Calculated properties

We ran HISS on interstitial F in non-crystalline In-Ga oxide of metal ratio In:Ga = 3:1 (EF = E_CBM, μ = ½E(F2)) (remark: a learned potential made the glass; not checked against measurements) and found that its formation energy standard deviation among defect sites, charge -1 is 0.29 eV.